Calculated properties

wurtzite aluminium nitride (No. 186), complex formed by a substitutional boron impurity at the aluminum site and a substitutional calcium impurity at the aluminum site; HSE06; trap level Et − Ev (+1/0): 0.49 eV; trap depth Ec − Et (+1/0): 5.11 eV; trap level Et − Ev (0/−1): 1.55 eV; trap depth Ec − Et (0/−1): 4.05 eV
MgSeO4 (magnesium selenate) (No. 63), substitutional aluminum impurity at the magnesium site; r2SCAN with HSE06 band edges; no. of unpaired electrons for defect charge +1: 0.00; no. of unpaired electrons for defect charge 0: 1; no. of unpaired electrons for defect charge -1: 0.00
rutile SnO2 (P42/mnm); r2SCAN; nearest-neighbour bond length d(Sn–O): 2.06 Å
HfNbC2 (R-3m), (10-11) surface, ending in half a plane of Hf over C; r2SCAN; isotropic surface stress f (tensile positive): 0.6 N/m
Tl3PS4 (thallium tetrathiophosphate) (No. 62), (011) surface, S-terminated, with Tl beneath, from the bulk band edges; HSE06; valence band maximum below the vacuum level: 5.70 eV
Ba3LaB24(001) surface (No. 123), terminated by a half layer of Ba, with B, 4 B, B, Ba, B, 4 B, B and La beneath; r2SCAN; surface energy: 2.52 J/m2
La2PtAs2(10-12) surface (No. 194), La-terminated, with a half layer of Pt and As beneath; r2SCAN+rVV10; isotropic surface stress f (tensile positive): 0.1 N/m
rhombohedral perovskite lanthanum aluminium oxide, complex formed by a substitutional fluorine impurity at the oxygen site and a substitutional strontium impurity at the lanthanum site; PBE0; complex binding energy for (F(O)-Sr(La))^{+1} formed from F(O)^{+1} + Sr(La)^{0} (> 0 is attractive): 0.14 eV; complex binding energy for (F(O)-Sr(La))^{0} formed from F(O)^{+1} + Sr(La)^{-1} (> 0 is attractive): 0.27 eV
Cu2GaAlSe2S2(001) surface (No. 5), CuGaSe2-terminated, with CuAlS2 beneath, from the bulk band edges; r2SCAN; E_vac − E_CBM: 3.95 eV
Ca2PdO4 (No. 55), substitutional nitrogen impurity at the oxygen site, Wyckoff position 4g (0.21, 0.05, 0); r2SCAN with HSE06 band edges; trap level Et − Ev (0/−1): 1.94 eV; trap depth Ec − Et (0/−1): 0.50 eV
L12 Cu3Au, Au/Cu site exchange, charge: 0; r2SCAN; formation energy of a close antisite pair: 0.36 eV
Nb5Ge1.5Ga1.5 (No. 140), random substitutional alloy; r2SCAN; alloy mixing energy E_mix: -7.1 meV atom⁻¹; interaction parameter Ω: -0.076 eV per shared site; crystallographic density Dx: 8.41 g/cm3; relative volume of mixing ΔV_mix/V_Vegard: 0.0 %